Simulation summary

unmodified AlN (10-10) surface, ordered monolayer of the phosphonic acid C6H2F5O3P (R-PO(OH)2 → RPO3H* + H*, R = pentafluorophenyl, H* on a surface anion)
functional: optB88-vdW on rev-vdW-DF2 geometries
remark: not checked against measurements; a small difference, which magnifies errors; at one density or more, protons moved, so the layer isn't quite the equation's product; at one density or more, the molecules pull a cation off the surface, and may etch it
energy change per molecule added on taking the packing density from 3.24 to 4.32 per nm² (negative if energy is released): -2.9 eV

clean Rh(111), ordered monolayer of the phosphonic acid C11H25O3P (R-PO(OH)2 → RPO3H* + ½ H2, R = undecyl)
functional: r²SCAN+rVV10 on rev-vdW-DF2 geometries
remark: not checked against measurements; a small difference, which magnifies errors
energy change per molecule added on taking the packing density from 3.22 to 4.02 per nm² (negative if energy is released): -2.8 eV
energy change per molecule added on taking the packing density from 4.02 to 4.60 per nm² (negative if energy is released): -2.6 eV

clean Al(111), ordered monolayer of the thiol C7H8S (R-SH → RS* + ½ H2, R = benzyl)
functional: BEEF-vdW on rev-vdW-DF2 geometries
remark: not checked against measurements; a thicker slab binds a little more weakly; a small difference, which magnifies errors
energy change per molecule added on taking the packing density from 3.63 to 4.15 per nm² (negative if energy is released): -1.2 eV
energy change per molecule added on taking the packing density from 4.15 to 4.84 per nm² (negative if energy is released): -0.5 eV

clean alpha-Al₂O₃ (1-102), ordered monolayer of the phosphonic acid C4H11O3P (R-PO(OH)2 → RPO3H* + H*, R = butyl, H* on a surface anion)
functional: optB88-vdW on rev-vdW-DF2 geometries
remark: not checked against measurements; a small difference, which magnifies errors; at one density or more, protons moved, so the layer isn't quite the equation's product
energy change per molecule added on taking the packing density from 2.74 to 4.11 per nm² (negative if energy is released): -4.4 eV